Calculated properties

monoclinic Ga$_2$O$_3$, Au$_\text{Ga}$ defect, oct. Ga site, charge state 0 | DFT (PBEsol) | interatomic distance r(Au–O) to the 5th closest O atom: 2.46 angstrom | Au–O stretching force constant for the 5th nearest O atom: 2.4 eV/Å² | interatomic distance r(Au–O) to the 6th closest O atom: 2.50 angstrom | Au–O stretching force constant for the 6th nearest O atom: 2.5 eV/Å²